Calculated properties

DFT (r2SCAN) gives Si-site B in β-silicon nitride (charge state -1) a nearest-neighbor B–N distance of 1.60 angstrom, a radial force constant of the shortest B–N pair of 4.5 eV/Å², an interatomic distance r_B–N (2nd nearest N) of 1.62 angstrom, a k_stretch(B–N) for the 2nd closest N atom to B of 3.8 eV/Å², a B–N distance (3rd to 4th nearest N atoms) of 1.63 angstrom and a k_stretch(B–N) for the 3rd–4th nearest N of 3.3 eV/Å².